Relaxed structures from a DFT study of interstitial B at the metastable form of the coincidence interface of C54 TiSi2(001) with N-terminated TiN(111)

They can include metastable forms and reference structures, such as a clean host or a free molecule. Learned potentials proposed many of the starting structures, and made any amorphous part.

A periodic cell (BN76Si80Ti97), relaxed in r2SCAN with the first 59 atoms held:
254
Lattice="11.873 4.1324 0 2.3153 12.3972 0 0.2345 0.0124 21.0248" pbc="T T T"
Ti 6.356 7.856 17.347
Ti 3.435 8.077 17.347
Ti 5.11 10.427 17.323
Ti 6.681 12.847 17.29
Ti 1.513 0.639 17.364
Ti 5.979 2.877 17.383
Ti 3.102 3.053 17.412
Ti 10.534 5.026 17.408
Ti 7.616 5.262 17.356
Ti 4.733 5.464 17.391
Ti 12.098 7.407 17.391
Ti 9.21 7.651 17.359
Ti 10.799 10.035 17.421
Ti 7.928 10.238 17.39
Ti 2.23 10.663 17.45
Ti 9.538 12.677 17.424
Ti 11.206 15.053 17.409
Ti 1.791 5.681 17.458
Ti 12.423 12.433 17.457
N 4.486 2.087 18.432
N 7.726 6.929 18.438
N 1.609 2.26 18.488
N 6.113 4.529 18.548
N 10.602 6.675 18.456
N 1.984 7.333 18.47
N 6.452 9.472 18.51
N 5.291 12.108 18.544
N 3.703 9.65 18.623
N 10.833 11.763 18.592
N 7.948 11.984 18.611
N 9.711 14.342 18.601
N 14.264 16.41 18.648
N 9.004 4.4 18.669
N 12.093 9.033 18.698
N 9.258 9.31 18.657
N 12.606 14.183 18.709
N 4.814 7.095 19.03
N 3.217 4.712 19.062
Si 6.618 12.36 19.894
Si 4.128 8.533 19.989
Ti 9.077 11.016 20.009
Ti 4.155 11.219 19.973
Si 8.97 5.514 20.142
Si 1.839 1.852 20.22
Ti 4.311 2.91 20.194
Si 4.253 5.746 20.193
Ti 6.744 7.011 20.166
Ti 11.431 7.12 20.215
Si 9.136 8.355 20.225
Si 6.536 9.832 20.239
Si 9.004 14.188 20.235
Ti 11.276 15.274 20.156
Si 6.627 4.293 20.251
Si 11.645 4.557 20.297
Si 11.561 9.672 20.328
Si 11.361 12.067 20.288
Si 13.204 13.62 20.29
Si 1.997 4.238 20.426
Ti 1.834 7.019 20.368
Ti 2.797 9.05 1.212
Si 7.556 11.773 1.192
Ti 5.247 13.227 1.173
Ti 9.938 13.185 1.235
Ti 9.984 4.931 1.298
Ti 5.232 4.977 1.301
Si 5.199 7.691 1.306
Ti 7.581 9.044 1.251
Si 9.972 10.371 1.313
Si 5.211 10.553 1.28
Si 2.768 11.76 1.291
Si 0.548 2.246 1.427
Si 5.266 2.252 1.362
Si 7.56 3.535 1.365
Si 2.896 3.596 1.384
Si 2.918 6.323 1.375
Si 7.679 6.347 1.371
Si 9.945 7.626 1.405
Si 12.346 14.661 1.353
Ti 12.396 9.068 1.455
Si 12.285 11.744 1.512
Ti 7.589 13.175 3.34
Si 2.848 2.194 3.368
Ti 5.229 9.092 3.397
Si 2.894 10.46 3.444
Si 7.642 10.479 3.397
Si 9.986 11.747 3.365
Si 5.172 11.822 3.39
Ti 0.495 0.776 3.47
Si 5.236 3.534 3.474
Si 9.957 3.547 3.514
Ti 2.878 4.948 3.503
Ti 7.629 4.924 3.502
Si 10.036 6.313 3.511
Si 5.298 6.357 3.46
Si 12.322 7.65 3.538
Si 2.822 7.704 3.456
Si 7.608 7.668 3.467
Ti 10 9.055 3.501
Ti 12.34 13.225 3.506
Si 9.996 14.582 3.462
Si 12.416 10.455 3.563
Si 3.983 1.548 5.408
Si 8.938 12.5 5.411
Si 6.446 8.406 5.536
Si 4.016 9.716 5.547
Ti 6.42 2.787 5.65
Ti 1.728 2.87 5.61
Si 8.846 4.225 5.639
Si 4.12 4.255 5.595
Si 6.391 5.55 5.637
Ti 4.049 7.009 5.598
Si 1.718 8.389 5.647
Si 8.747 9.755 5.559
Ti 11.14 11.126 5.624
Ti 6.448 11.248 5.584
Si 4.087 12.549 5.557
Ti 13.547 15.246 5.648
Si 1.657 5.564 5.662
Si 11.196 5.589 5.672
Ti 8.807 6.989 5.667
Si 11.188 8.4 5.69
Si 11.101 13.835 5.664
B 7.611 13.188 6.838
Si 1.738 1.487 7.642
Si 6.373 9.739 7.609
Ti 4.049 11.098 7.646
Ti 4.128 2.812 7.71
Si 3.948 5.546 7.654
Ti 6.367 7.016 7.687
Si 8.529 8.461 7.707
Ti 8.71 11.157 7.692
Si 11.338 4.228 7.827
Si 8.829 5.484 7.83
Ti 1.694 6.939 7.77
Ti 11.175 7.004 7.81
Si 4.106 8.359 7.804
Si 11.365 9.739 7.799
Si 11.179 12.488 7.766
Ti 11.163 15.24 7.812
Si 1.682 4.185 7.915
Si 6.483 4.258 7.877
Si 13.409 13.828 7.851
Si 6.198 12.451 8.037
Si 9 13.863 8.13
Si 7.995 6.89 9.545
Si 9.653 9.444 9.459
Si 3.212 9.699 9.534
Si 5.621 8.088 9.813
Si 5.737 10.942 9.763
Ti 4.974 5.45 9.918
Ti 3.712 12.838 9.873
Ti 10.389 5.046 10.031
Si 9.334 11.984 9.997
Ti 12.428 12.522 10.031
Ti 6.028 2.853 10.123
Si 3.205 3.088 10.068
Si 1.767 5.764 10.1
Si 12.088 7.415 10.149
Si 11.191 15.088 10.305
N 6.223 9.499 10.784
N 1.666 2.417 10.913
N 3.162 4.748 10.91
N 12.347 9.001 11.049
N 10.815 11.809 11.049
N 4.888 7.129 11.118
N 5.178 12.048 11.102
N 4.425 2.225 11.17
N 11.832 4.126 11.164
N 8.996 4.235 11.247
N 6.115 4.518 11.215
N 10.747 6.722 11.188
N 7.785 6.928 11.239
N 1.871 7.253 11.157
N 9.402 9.301 11.176
N 3.47 9.685 11.247
N 12.447 14.142 11.23
N 9.763 14.392 11.249
N 8.127 11.938 11.251
Ti 7.876 8.61 12.32
Ti 6.599 11.218 12.343
Ti 3.044 1.357 12.355
Ti 9.161 5.983 12.386
Ti 6.255 6.17 12.396
Ti 3.304 6.452 12.36
Ti 10.714 8.354 12.399
Ti 4.909 8.791 12.39
Ti 2.005 8.981 12.386
Ti 12.233 10.76 12.411
Ti 9.48 10.97 12.438
Ti 3.638 11.387 12.363
Ti 8.162 13.606 12.386
Ti 12.758 15.748 12.45
Ti 7.475 3.668 12.464
Ti 4.602 3.844 12.493
Ti 1.753 4.031 12.503
Ti 12.021 5.729 12.474
Ti 10.987 13.381 12.505
N 1.519 0.662 13.631
N 3.104 3.055 13.649
N 4.715 5.498 13.641
N 1.83 5.688 13.641
N 9.22 7.657 13.618
N 6.341 7.872 13.595
N 3.428 8.06 13.63
N 7.938 10.24 13.608
N 5.064 10.447 13.593
N 6.684 12.854 13.62
N 5.987 2.873 13.663
N 10.52 5.036 13.661
N 7.642 5.279 13.677
N 12.122 7.435 13.651
N 10.823 10.019 13.68
N 2.194 10.645 13.669
N 12.415 12.4 13.67
N 9.547 12.647 13.691
N 11.198 15.045 13.711
Ti 8.062 11.905 14.84
Ti 5.168 12.104 14.83
Ti 4.476 2.161 14.872
Ti 1.621 2.356 14.894
Ti 9.02 4.311 14.907
Ti 6.107 4.534 14.936
Ti 3.236 4.748 14.915
Ti 10.631 6.71 14.895
Ti 7.712 6.928 14.85
Ti 4.841 7.108 14.862
Ti 1.951 7.304 14.923
Ti 12.216 9.091 14.906
Ti 9.329 9.322 14.871
Ti 6.446 9.511 14.871
Ti 3.57 9.72 14.875
Ti 12.579 14.063 14.936
Ti 9.686 14.322 14.928
Ti 14.193 16.466 14.926
Ti 10.951 11.69 14.964
N 2.99 1.405 16.103
N 7.509 3.584 16.148
N 12.004 5.742 16.136
N 9.125 5.979 16.135
N 6.211 6.188 16.137
N 10.718 8.388 16.143
N 7.825 8.583 16.105
N 4.958 8.769 16.093
N 6.572 11.173 16.07
N 3.704 11.372 16.141
N 8.181 13.596 16.11
N 4.596 3.811 16.154
N 1.731 4.021 16.158
N 3.333 6.391 16.171
N 2.07 8.991 16.167
N 12.325 10.751 16.196
N 9.423 10.987 16.171
N 11.057 13.376 16.18
N 12.71 15.74 16.172

A periodic cell (BN76Si80Ti97), relaxed in r2SCAN with the first 59 atoms held:
254
Lattice="11.873 4.1324 0 2.3153 12.3972 0 0.2345 0.0124 21.0248" pbc="T T T"
Ti 6.356 7.856 17.347
Ti 3.435 8.077 17.347
Ti 5.11 10.427 17.323
Ti 6.681 12.847 17.29
Ti 1.513 0.639 17.364
Ti 5.979 2.877 17.383
Ti 3.102 3.053 17.412
Ti 10.534 5.026 17.408
Ti 7.616 5.262 17.356
Ti 4.733 5.464 17.391
Ti 12.098 7.407 17.391
Ti 9.21 7.651 17.359
Ti 10.799 10.035 17.421
Ti 7.928 10.238 17.39
Ti 2.23 10.663 17.45
Ti 9.538 12.677 17.424
Ti 11.206 15.053 17.409
Ti 1.791 5.681 17.458
Ti 12.423 12.433 17.457
N 4.486 2.087 18.432
N 7.726 6.929 18.438
N 1.609 2.26 18.488
N 6.113 4.529 18.548
N 10.602 6.675 18.456
N 1.984 7.333 18.47
N 6.452 9.472 18.51
N 5.291 12.108 18.544
N 3.703 9.65 18.623
N 10.833 11.763 18.592
N 7.948 11.984 18.611
N 9.711 14.342 18.601
N 14.264 16.41 18.648
N 9.004 4.4 18.669
N 12.093 9.033 18.698
N 9.258 9.31 18.657
N 12.606 14.183 18.709
N 4.814 7.095 19.03
N 3.217 4.712 19.062
Si 6.618 12.36 19.894
Si 4.128 8.533 19.989
Ti 9.077 11.016 20.009
Ti 4.155 11.219 19.973
Si 8.97 5.514 20.142
Si 1.839 1.852 20.22
Ti 4.311 2.91 20.194
Si 4.253 5.746 20.193
Ti 6.744 7.011 20.166
Ti 11.431 7.12 20.215
Si 9.136 8.355 20.225
Si 6.536 9.832 20.239
Si 9.004 14.188 20.235
Ti 11.276 15.274 20.156
Si 6.627 4.293 20.251
Si 11.645 4.557 20.297
Si 11.561 9.672 20.328
Si 11.361 12.067 20.288
Si 13.204 13.62 20.29
Si 1.997 4.238 20.426
Ti 1.834 7.019 20.368
Ti 2.805 9.066 1.206
Ti 7.594 9.064 1.246
Si 7.565 11.799 1.203
Ti 5.257 13.25 1.181
Ti 9.951 13.196 1.237
Ti 5.24 4.999 1.289
Ti 9.994 4.951 1.294
Si 5.205 7.713 1.308
Si 9.982 10.422 1.337
Si 5.219 10.572 1.276
Si 2.78 11.779 1.292
Si 12.355 14.676 1.345
Si 0.56 2.271 1.429
Si 5.277 2.258 1.361
Si 7.575 3.549 1.353
Si 2.896 3.59 1.403
Si 2.927 6.338 1.374
Si 7.694 6.369 1.367
Si 9.958 7.649 1.406
Ti 12.407 9.088 1.459
Si 12.293 11.759 1.511
Si 2.919 2.187 3.446
Si 5.224 3.58 3.429
Ti 5.245 9.118 3.401
Si 2.906 10.48 3.44
Si 7.666 10.49 3.377
Si 5.176 11.849 3.375
Si 9.965 11.814 3.438
Ti 7.599 13.208 3.379
Si 10.03 14.589 3.425
Ti 0.514 0.801 3.466
Si 9.988 3.573 3.502
Ti 7.645 4.948 3.483
Ti 2.883 4.973 3.504
Si 10.056 6.34 3.506
Si 5.305 6.383 3.451
Si 2.837 7.723 3.454
Si 7.625 7.689 3.465
Si 12.346 7.673 3.544
Ti 10.024 9.081 3.502
Ti 12.368 13.243 3.496
Si 12.428 10.483 3.568
Ti 6.482 2.945 5.508
Si 6.482 8.435 5.53
Ti 6.439 11.193 5.505
Si 8.824 12.602 5.512
Si 4.125 1.512 5.555
Ti 1.742 2.914 5.617
Si 4.142 4.278 5.59
Si 8.898 4.287 5.614
Si 6.411 5.609 5.611
Ti 4.074 7.053 5.597
Si 4.023 9.756 5.557
Si 8.774 9.792 5.563
Ti 11.173 11.168 5.632
Si 4.109 12.582 5.552
Si 11.165 13.892 5.639
Ti 13.574 15.284 5.637
Si 1.68 5.607 5.67
Si 11.233 5.623 5.668
Ti 8.839 7.026 5.666
Si 1.756 8.431 5.652
Si 11.215 8.444 5.697
Si 3.978 5.582 7.643
Si 6.452 9.791 7.592
Si 9.064 14.053 7.559
Si 1.817 1.517 7.652
Ti 4.157 2.863 7.74
Ti 6.404 7.031 7.683
Si 8.574 8.489 7.725
Ti 4.157 11.146 7.669
Ti 8.773 11.206 7.694
Si 6.382 12.549 7.701
Si 6.526 4.265 7.837
Si 11.41 4.258 7.821
Si 8.865 5.532 7.82
Ti 1.716 6.989 7.783
Ti 11.238 7.013 7.799
Si 4.188 8.405 7.791
Si 11.376 9.774 7.821
Si 11.176 12.529 7.782
Ti 11.237 15.311 7.789
Si 1.707 4.23 7.918
Si 13.417 13.866 7.851
B 7.914 13.153 8.817
Si 8.021 6.915 9.547
Si 9.644 9.55 9.479
Si 3.218 9.69 9.507
Si 5.647 8.047 9.816
Si 5.6 10.903 9.774
Ti 1.389 0.485 9.887
Ti 4.992 5.407 9.908
Ti 6.016 2.728 10.034
Ti 10.388 5.043 10.018
Si 9.24 12.06 10.02
Si 3.2 3.09 10.082
Si 1.766 5.756 10.098
Ti 12.381 12.507 10.054
Si 12.081 7.419 10.152
Si 11.194 15.085 10.286
N 6.182 9.493 10.762
N 1.659 2.424 10.931
N 3.167 4.744 10.916
N 4.886 7.104 11.104
N 1.86 7.249 11.144
N 12.344 9.001 11.052
N 10.79 11.809 11.072
N 5.178 12.057 11.087
N 4.407 2.217 11.197
N 11.825 4.121 11.156
N 8.99 4.229 11.235
N 6.11 4.47 11.189
N 10.74 6.721 11.188
N 7.781 6.927 11.239
N 9.399 9.302 11.184
N 3.453 9.675 11.228
N 12.437 14.134 11.225
N 9.76 14.364 11.217
N 8.105 11.891 11.328
Ti 7.878 8.599 12.334
Ti 6.582 11.209 12.35
Ti 3.037 1.349 12.36
Ti 7.463 3.655 12.438
Ti 9.157 5.972 12.381
Ti 6.255 6.155 12.388
Ti 3.301 6.446 12.354
Ti 10.711 8.349 12.399
Ti 4.902 8.775 12.384
Ti 1.999 8.976 12.38
Ti 12.234 10.755 12.421
Ti 3.623 11.38 12.356
Ti 8.152 13.599 12.405
Ti 12.753 15.743 12.441
Ti 4.609 3.83 12.479
Ti 1.75 4.024 12.507
Ti 12.017 5.725 12.472
Ti 9.482 10.96 12.452
Ti 10.98 13.376 12.511
N 1.513 0.657 13.631
N 4.712 5.49 13.634
N 1.83 5.684 13.641
N 9.217 7.651 13.617
N 6.334 7.86 13.587
N 3.422 8.054 13.625
N 7.934 10.231 13.618
N 5.056 10.437 13.589
N 6.677 12.846 13.628
N 5.987 2.866 13.658
N 3.103 3.055 13.652
N 10.515 5.031 13.658
N 7.637 5.264 13.665
N 12.119 7.43 13.652
N 10.82 10.011 13.687
N 2.189 10.641 13.665
N 12.413 12.396 13.672
N 9.543 12.643 13.7
N 11.194 15.042 13.704
Ti 7.705 6.92 14.842
Ti 8.059 11.898 14.847
Ti 5.162 12.098 14.833
Ti 4.472 2.16 14.874
Ti 1.615 2.352 14.899
Ti 9.014 4.304 14.901
Ti 6.105 4.526 14.93
Ti 3.232 4.748 14.919
Ti 10.626 6.707 14.892
Ti 4.839 7.105 14.857
Ti 1.95 7.301 14.921
Ti 12.215 9.088 14.906
Ti 9.329 9.313 14.882
Ti 6.438 9.5 14.872
Ti 3.568 9.716 14.869
Ti 12.579 14.06 14.933
Ti 9.683 14.321 14.927
Ti 14.189 16.463 14.923
Ti 10.948 11.687 14.966
N 2.988 1.402 16.104
N 7.507 3.583 16.147
N 12.001 5.739 16.135
N 9.123 5.976 16.134
N 6.209 6.185 16.134
N 10.719 8.384 16.145
N 7.822 8.578 16.104
N 4.954 8.765 16.093
N 6.569 11.168 16.071
N 3.701 11.369 16.14
N 8.18 13.594 16.11
N 4.595 3.811 16.154
N 1.731 4.019 16.159
N 3.333 6.391 16.17
N 2.067 8.991 16.167
N 12.324 10.749 16.197
N 9.422 10.984 16.174
N 11.057 13.376 16.179
N 12.707 15.738 16.171

A periodic cell (BN76Si80Ti97), relaxed in r2SCAN with the first 59 atoms held:
254
Lattice="11.873 4.1324 0 2.3153 12.3972 0 0.2345 0.0124 21.0248" pbc="T T T"
Ti 6.356 7.856 17.347
Ti 3.435 8.077 17.347
Ti 5.11 10.427 17.323
Ti 6.681 12.847 17.29
Ti 1.513 0.639 17.364
Ti 5.979 2.877 17.383
Ti 3.102 3.053 17.412
Ti 10.534 5.026 17.408
Ti 7.616 5.262 17.356
Ti 4.733 5.464 17.391
Ti 12.098 7.407 17.391
Ti 9.21 7.651 17.359
Ti 10.799 10.035 17.421
Ti 7.928 10.238 17.39
Ti 2.23 10.663 17.45
Ti 9.538 12.677 17.424
Ti 11.206 15.053 17.409
Ti 1.791 5.681 17.458
Ti 12.423 12.433 17.457
N 4.486 2.087 18.432
N 7.726 6.929 18.438
N 1.609 2.26 18.488
N 6.113 4.529 18.548
N 10.602 6.675 18.456
N 1.984 7.333 18.47
N 6.452 9.472 18.51
N 5.291 12.108 18.544
N 3.703 9.65 18.623
N 10.833 11.763 18.592
N 7.948 11.984 18.611
N 9.711 14.342 18.601
N 14.264 16.41 18.648
N 9.004 4.4 18.669
N 12.093 9.033 18.698
N 9.258 9.31 18.657
N 12.606 14.183 18.709
N 4.814 7.095 19.03
N 3.217 4.712 19.062
Si 6.618 12.36 19.894
Si 4.128 8.533 19.989
Ti 9.077 11.016 20.009
Ti 4.155 11.219 19.973
Si 8.97 5.514 20.142
Si 1.839 1.852 20.22
Ti 4.311 2.91 20.194
Si 4.253 5.746 20.193
Ti 6.744 7.011 20.166
Ti 11.431 7.12 20.215
Si 9.136 8.355 20.225
Si 6.536 9.832 20.239
Si 9.004 14.188 20.235
Ti 11.276 15.274 20.156
Si 6.627 4.293 20.251
Si 11.645 4.557 20.297
Si 11.561 9.672 20.328
Si 11.361 12.067 20.288
Si 13.204 13.62 20.29
Si 1.997 4.238 20.426
Ti 1.834 7.019 20.368
Ti 7.573 9.044 1.242
Ti 2.776 9.051 1.193
Si 7.542 11.784 1.214
Ti 5.231 13.231 1.182
Ti 9.925 13.177 1.246
Ti 9.969 4.93 1.293
Ti 5.215 4.959 1.283
Si 5.182 7.684 1.266
Si 9.962 10.41 1.349
Si 5.193 10.561 1.256
Si 2.756 11.765 1.275
Si 12.322 14.661 1.345
Si 5.263 2.222 1.387
Si 0.538 2.251 1.419
Si 7.542 3.525 1.365
Si 2.874 3.56 1.402
Si 2.9 6.304 1.361
Si 7.671 6.341 1.366
Si 9.937 7.632 1.403
Ti 12.383 9.064 1.455
Si 12.267 11.735 1.504
Ti 5.184 9.088 3.338
Ti 0.449 0.78 3.447
Si 2.872 2.157 3.449
Si 5.284 6.349 3.399
Si 2.766 7.722 3.4
Si 2.817 10.465 3.418
Si 7.603 10.466 3.385
Si 5.112 11.823 3.36
Ti 7.548 13.169 3.429
Si 5.196 3.543 3.467
Si 9.917 3.548 3.51
Ti 2.839 4.948 3.49
Ti 7.597 4.93 3.501
Si 9.995 6.311 3.502
Si 12.291 7.642 3.531
Si 7.578 7.67 3.453
Ti 9.957 9.053 3.508
Si 9.883 11.792 3.45
Ti 12.274 13.226 3.48
Si 9.958 14.582 3.464
Si 12.345 10.451 3.56
Ti 4.002 6.972 5.45
Si 6.357 8.387 5.484
Si 3.987 9.726 5.452
Ti 6.344 11.173 5.497
Si 4.017 12.552 5.519
Si 4.034 1.49 5.571
Ti 1.676 2.881 5.61
Ti 6.406 2.87 5.61
Si 8.81 4.222 5.634
Si 4.074 4.268 5.589
Si 1.603 5.551 5.633
Si 6.335 5.591 5.637
Ti 8.766 6.979 5.649
Si 8.694 9.762 5.574
Ti 11.081 11.126 5.632
Si 13.476 12.48 5.575
Si 8.77 12.57 5.64
Si 11.16 5.592 5.659
Si 11.147 8.386 5.678
Si 11.038 13.825 5.664
Ti 13.491 15.23 5.657
Si 3.716 8.332 7.437
Si 6.476 9.76 7.494
Si 1.724 1.467 7.618
Si 3.906 5.654 7.637
Ti 4.041 11.101 7.581
Ti 4.02 2.908 7.718
Ti 1.595 6.928 7.715
Ti 6.245 7.106 7.707
Si 8.52 8.411 7.7
Si 11.304 4.249 7.799
Si 6.445 4.296 7.847
Si 8.817 5.485 7.83
Ti 11.127 7.017 7.813
Si 11.301 9.737 7.777
Ti 8.671 11.088 7.786
Si 6.346 12.541 7.757
Si 11.091 12.492 7.809
Si 8.651 13.861 7.838
Ti 11.115 15.236 7.806
Si 1.633 4.212 7.904
Si 13.464 13.757 7.887
B 4.963 9.216 8.673
Si 7.923 6.851 9.539
Si 9.678 9.319 9.47
Si 3.29 9.98 9.626
Si 5.967 10.944 9.748
Ti 3.776 12.809 9.844
Ti 4.965 5.485 9.907
Ti 10.412 5.037 10.03
Si 5.787 8.144 10.037
Si 9.424 11.881 10.014
Ti 12.443 12.507 10.031
Ti 6.034 2.852 10.052
Si 3.196 3.102 10.081
Si 1.767 5.785 10.092
Si 12.093 7.426 10.147
Si 11.197 15.074 10.288
N 1.673 2.43 10.93
N 3.164 4.768 10.907
N 6.412 9.513 11.022
N 4.441 2.233 11.148
N 11.859 4.123 11.144
N 12.357 9.007 11.054
N 10.862 11.768 11.088
N 5.252 12.03 11.065
N 9.012 4.227 11.234
N 6.119 4.51 11.18
N 10.758 6.716 11.181
N 7.79 6.922 11.245
N 4.902 7.145 11.162
N 1.886 7.263 11.16
N 9.421 9.28 11.197
N 8.173 11.933 11.242
N 12.461 14.135 11.219
N 9.761 14.373 11.193
N 3.514 9.697 11.292
Ti 3.068 1.357 12.339
Ti 7.892 8.618 12.338
Ti 7.486 3.659 12.444
Ti 9.177 5.975 12.388
Ti 6.265 6.151 12.407
Ti 3.318 6.458 12.367
Ti 10.736 8.342 12.412
Ti 2.022 8.985 12.39
Ti 12.25 10.749 12.422
Ti 6.631 11.206 12.361
Ti 3.676 11.412 12.353
Ti 8.178 13.604 12.359
Ti 12.779 15.746 12.438
Ti 4.618 3.84 12.478
Ti 1.764 4.034 12.503
Ti 12.047 5.727 12.46
Ti 4.921 8.797 12.465
Ti 9.496 10.96 12.46
Ti 10.997 13.38 12.497
N 1.538 0.666 13.63
N 5.998 2.871 13.648
N 3.119 3.057 13.643
N 4.723 5.493 13.643
N 1.842 5.688 13.648
N 9.24 7.643 13.63
N 6.357 7.86 13.619
N 3.431 8.06 13.65
N 7.956 10.236 13.629
N 5.081 10.46 13.617
N 6.701 12.863 13.617
N 10.536 5.032 13.653
N 7.653 5.267 13.671
N 12.138 7.43 13.654
N 10.84 10.013 13.692
N 2.21 10.651 13.667
N 12.424 12.403 13.667
N 9.558 12.649 13.689
N 11.209 15.044 13.696
Ti 8.075 11.911 14.845
Ti 5.181 12.112 14.836
Ti 4.489 2.162 14.865
Ti 1.632 2.353 14.887
Ti 9.025 4.304 14.897
Ti 6.116 4.53 14.932
Ti 3.243 4.747 14.915
Ti 10.643 6.702 14.896
Ti 7.724 6.915 14.859
Ti 4.846 7.103 14.876
Ti 1.96 7.307 14.923
Ti 12.227 9.086 14.913
Ti 9.345 9.315 14.88
Ti 6.463 9.51 14.887
Ti 3.574 9.726 14.886
Ti 12.58 14.066 14.935
Ti 9.693 14.322 14.918
Ti 14.201 16.466 14.92
Ti 10.961 11.692 14.967
N 2.998 1.408 16.103
N 7.514 3.582 16.145
N 12.014 5.738 16.137
N 9.133 5.973 16.136
N 6.215 6.184 16.138
N 10.726 8.383 16.146
N 7.832 8.578 16.11
N 4.961 8.77 16.098
N 6.58 11.176 16.074
N 3.709 11.376 16.142
N 8.187 13.598 16.109
N 4.602 3.811 16.153
N 1.738 4.019 16.16
N 3.334 6.389 16.175
N 2.071 8.994 16.168
N 12.329 10.75 16.198
N 9.429 10.987 16.172
N 11.06 13.378 16.178
N 12.715 15.74 16.17
